Within harmonic transition-state theory on rev-vdW-DF2, the reaction RhCl(CO)2* → RhCl(CO)* + CO* on Al/Rh-terminated RhAl(110) precovered with 11.9 H per nm² (surface cell area 1.01 nm²) (remark: this method missed its lab check on clean surfaces' barriers; the saddle has no imaginary mode on a rigid slab; may be too fast, as any rise to the separated fragments isn't counted) is found to have a log10 of the forward rate constant in s⁻¹ at 200 °C of 2.9, a log10 of the forward rate constant in s⁻¹ at 300 °C of 4.7, a log10 of the forward rate constant in s⁻¹ at 400 °C of 5.9 and a log10(sr) at 300 °C, with sr the reactive sticking coefficient without blocking by the layer of 0.0.

Within RPBE, a single Au adatom on Co(0001) under 1.5% of biaxial tension is found to have a dTS(ad–Co), shortest, lowest-barrier hop of 2.54 angstrom, a saddle-point height over the outermost atom of the clean surface, lowest-energy hopping path of 2.15 angstrom, a Bader charge at the transition state for the most favourable hop of -0.34 e and a magnitude of the adatom's Hirshfeld spin moment at the transition state of the lowest-barrier hop of 0.08 μ_B.

Within transition-state theory on ωB97M-V//r²SCAN+rVV10, the reaction O-H* + O-Zr(C5H5)(NMe2)2* → (O)2Zr(C5H5)(NMe2)* + HNMe2 (later ligand exchange; following O-H* + ZrCp(NMe2)3 → O-Zr(C5H5)(NMe2)2* + HNMe2; the grafted Zr is bonded to one O and one OH of the surface) on hydroxylated hexagonal La2O3(0001), with 10.0 OH per nm² (1.20 nm² cell) (remark: r2SCAN+rVV10 missed its lab check on barriers; may be largely strain; other bonds change too; the products lie above the transition state) is found to have a log10(k/s⁻¹) from the start of the reaction path at 100 °C of 9.7, a log10(k/s⁻¹) from the start of the reaction path at 200 °C of 10.4, a log10(k/s⁻¹) from the start of the reaction path at 300 °C of 10.8 and a log10(k/s⁻¹) from the start of the reaction path at 400 °C of 11.2.

Within HSE06, a copper atom occupying a gallium lattice site (CuGa) in zinc-blende GaP (charge 0, spin 1, about C3v symmetry, nucleus: P with 4 Ga at 2.36 to 2.38 Å, 5.92 Å from the atom with the most spin, mean of 6 alike) (remark: sensitive to the k-mesh; the isotropic part lacks core polarization) is found to have an isotropic ³¹P hyperfine coupling constant of 11.5 MHz and a dipolar ³¹P hyperfine coupling T (A∥ = A_iso + 2T) of 8.08 MHz.

Within B3LYP-D4/C-PCM, HF-assisted peracetic acid oxidation of the Si–H bond in Si(SiH3)2(OH)-H in water (Si cluster model) (3 extra explicit H2O, preassociated etchant at 1 mol/L, multistep oxidation) (remark: this method missed its lab check) is found to have a Gibbs free energy increase at 25 °C between the two points that define the ωB97M-V barrier of 84.5 kJ/mol.

Within r²SCAN molecular dynamics, the recoil ejection of AlF from the surface of clean Al(100) surface after addition of 3.1 F/nm² (recoil of 5.907 eV along the outward normal given to the entire AlF group with the ligands it shares with neighbours, 7 Al–Al and 1 F–Al bonds to the surface, Al 3.82 Å beneath the top atom, cell area 1.27 nm², 0 K, one trajectory, leaving fragment counted as the kicked atoms and ligands that stayed on, excluding any that detached) is found to have a surface-normal kinetic energy of the escaping fragment at 10.33 fs of 5.16 eV, a surface-normal kinetic energy of the escaping fragment at 21.96 fs of 3.90 eV, a surface-normal kinetic energy of the escaping fragment at 37.23 fs of 2.60 eV, a surface-normal kinetic energy of the escaping fragment at 53.97 fs of 1.63 eV, a surface-normal kinetic energy of the escaping fragment at 76.66 fs of 0.60 eV and a surface-normal kinetic energy of the escaping fragment at 115.89 fs of 0.41 eV.

Within HSE06, the magnesium–arsenic complex (MgSi–AsSi) in 4H-CSi (lowest-energy configuration for each charge state) (remark: not checked against measurements) is found to have a defect relaxation volume in charge state -1 at EF = E_VBM of 9.5 Å^3, a relaxation volume at charge -1, Fermi level at the bottom of the conduction band of 9.1 Å^3, a sensitivity of the defect formation energy to biaxial tensile strain in the (001) plane, charge state -1, electron chemical potential at the VBM of -230 meV/%, a strain sensitivity of the defect formation energy under [100] uniaxial tensile stress, signed minimum over orientations (q = -1, Fermi level at VBM) of -94 meV/% and a strain coefficient of the formation energy (tension positive) for uniaxial loading along [100] with free lateral relaxation, most positive over orientations, charge -1, Fermi level at EV of -89 meV/%.

the reaction 1/2 [ScCl3]2(g) + SiCl4(g) + 7/2 H2(g) → ScSi(s) + 7 HCl(g) was studied in ωB97M-V with measured sublimation enthalpies and rev-vdW-DF2's formation energy of the solid (remark: this method missed its lab check), where its ΔH_298K for the reaction equals 6.41 eV.